First-principles data

aqueous half-reaction [Fe(OH)(H2O)5]²⁺ + H⁺ + e⁻ ⇌ [Fe(H2O)6]²⁺
functional: r²SCAN-D4/SMD//B3LYP-D4 with 12 explicit outer waters
remark: the method's mean absolute error on like measurements is 0.30 V
standard reduction potential on the SHE scale: 0.34 V

aqueous half-reaction [AsO(OH)3] + 2 H⁺ + 2 e⁻ ⇌ [As(OH)3] + H2O
functional: DLPNO-CCSD(T)/CBS//B3LYP-D4 plus ωB97M-V/SMD solvation with no outer waters
remark: the same calculation in ωB97M-V/SMD missed its lab check; the method's mean absolute error on like measurements is 0.29 V
standard reduction potential on the SHE scale: 0.67 V

aqueous [IrCl3(H2O)3]⁺/[IrCl3(H2O)3] redox couple
functional: PBE0-D3(BJ)/SMD//B3LYP-D4 with no outer waters and a literature proton hydration energy
remark: the same calculation in ωB97M-V/SMD missed its lab check; the method's mean absolute error on like measurements is 0.38 V
standard reduction potential on the SHE scale: 1.72 V

aqueous half-reaction [Ce(C2H4O2)(OH)(H2O)7]³⁺ + e⁻ ⇌ [Ce(C2H3O2)(H2O)7]²⁺ + H2O, ligand, in any protonation state: acetate
functional: PBE0-D3(BJ)/SMD//B3LYP-D4 with 12 explicit outer waters
remark: the method's mean absolute error on like measurements is 0.19 V
standard reduction potential on the SHE scale: 2.02 V

the aqueous half-reaction [Ir(OH)4(H2O)2] + e⁻ ⇌ [Ir(OH)4(H2O)2]⁻
functional: r²SCAN-D4/SMD//B3LYP-D4 with no outer waters and a literature proton hydration energy
remark: the same calculation in ωB97M-V/SMD missed its lab check; the method's mean absolute error on like measurements is 0.26 V
standard reduction potential on the SHE scale: -0.52 V

aqueous half-reaction [Ru(NH3)4(H2O)2]³⁺ + e⁻ ⇌ [Ru(NH3)4(H2O)2]²⁺
functional: r²SCAN-D4/SMD//B3LYP-D4 with 12 explicit outer waters
remark: the method's mean absolute error on like measurements is 0.30 V
standard reduction potential on the SHE scale: -0.21 V

aqueous half-reaction [Ru(C2H8N2)(H2O)4]³⁺ + e⁻ ⇌ [Ru(C2H8N2)(H2O)4]²⁺, ligand, in any protonation state: ethylenediamine
functional: r²SCAN-D4/SMD//B3LYP-D4 with no outer waters and a literature proton hydration energy
remark: the same calculation in ωB97M-V/SMD missed its lab check; the method's mean absolute error on like measurements is 0.26 V
standard reduction potential on the SHE scale: 0.18 V

aqueous half-reaction [MoF2(OH)3(H2O)]⁻ + H⁺ + e⁻ ⇌ [MoF2(OH)2(H2O)2]⁻
functional: r²SCAN-D4/SMD//B3LYP-D4 with no outer waters
remark: the same calculation in ωB97M-V/SMD missed its lab check; the method's mean absolute error on like measurements is 0.26 V
standard reduction potential on the SHE scale: -0.85 V

aqueous half-reaction [MoCl3(OH)(H2O)2] + H⁺ + e⁻ ⇌ [MoCl3(H2O)3]
functional: ωB97M-V/C-PCM//B3LYP-D4 with no outer waters
remark: the same calculation in ωB97M-V/SMD missed its lab check
standard reduction potential on the SHE scale: 0.55 V

the aqueous half-reaction [Fe(C3H4N2)(H2O)5]³⁺ + e⁻ ⇌ [Fe(C3H4N2)(H2O)5]²⁺, ligand, in any protonation state: imidazole
functional: PBE0-D3(BJ)/SMD//B3LYP-D4 with 12 explicit outer waters
remark: the method's mean absolute error on like measurements is 0.19 V
standard reduction potential on the SHE scale: 0.92 V

aqueous half-reaction [Sn(OH)3(H2O)3]⁺ + 2 H⁺ + 2 e⁻ ⇌ [Sn(OH)(H2O)3]⁺ + 2 H2O
functional: ωB97M-V/SMD//B3LYP-D4 with no outer waters
remark: this method missed its lab check; the method's mean absolute error on like measurements is 0.49 V
standard reduction potential on the SHE scale: 0.38 V

aqueous half-reaction [Cu(NH3)4(H2O)2]²⁺ + e⁻ ⇌ [Cu(NH3)4]⁺ + 2 H2O
functional: LC-ωPBE-D3(BJ)/SMD//B3LYP-D4 with no outer waters and a literature proton hydration energy
remark: the same calculation in ωB97M-V/SMD missed its lab check; the method's mean absolute error on like measurements is 0.44 V
standard reduction potential on the SHE scale: 0.14 V